Computed values

According to HSE, Hf₄RuRh₃ (#139) has a calculated VBM–CBM gap of 0.00 eV.
According to HSE, In₂Ga₂P₃As(010) (#8) (4.0-Å-thick slab) has a calculated VBM–CBM gap of 2.60 eV.
According to GGA-PBEsol, K₃Ag₃As₂ (#166) has a calculated VBM–CBM gap of 1.04 eV.
At the HSE level, K2CdCl2Br2 (I4/mmm) shows a calculated VBM–CBM gap of 4.07 eV.
At the GGA-PBEsol level, ScZrTe(101) (#129) (10.9-Å-thick slab) shows a calculated VBM–CBM gap of 0.00 eV.
At the mBEEF level, SnTaNbO₆(010) (#8) (7.7-Å-thick slab) shows a calculated VBM–CBM gap of 3.02 eV.
At the HSE level, Ba₂Sr₄Bi₃O₂(101) (#139) (9.9-Å-thick slab) shows a calculated VBM–CBM gap of 0.00 eV.
At the HISS level, Hf₆VAs₂(101̄0) (#189) (6.4-Å-thick slab) shows a calculated VBM–CBM gap of 0.00 eV.
At the HISS level, CaHgO₂(112̄0) (#194) (3.6-Å-thick slab) shows a calculated VBM–CBM gap of 5.09 eV.
At the HSE level, Y₂Ni₂Se(112̄0) (#166) (7.8-Å-thick slab) shows a calculated VBM–CBM gap of 0.00 eV.
At the HSE12s level, a two-dimensional (2D) nanosheet of Ga₆Te₃SeS₂ (#8) (1 ML) shows a calculated VBM–CBM gap of 2.43 eV.
At the HSE level, a (0001)-oriented slab of La₂Pd₆P (slab thickness of about 11 Å, indexed in the ordered cell, Pd atoms nearest the surface replaced with Pt) shows a calculated VBM–CBM gap of 0.00 eV.
At the r2SCAN+SOC level, HfRh₆Al₅ (#65) shows a calculated VBM–CBM gap of 0.00 eV.
At the HSE12s level, a (010)-oriented slab of CaO₃ (around 9 Å in thickness) shows a calculated VBM–CBM gap of 5.27 eV.
According to HSE, Al₂AsN (#8) has a calculated VBM–CBM gap of 2.25 eV.
According to GGA-PBEsol, Cs₂NiPo₂(010) (#71) (12.6-Å-thick slab) has a calculated VBM–CBM gap of 0.00 eV.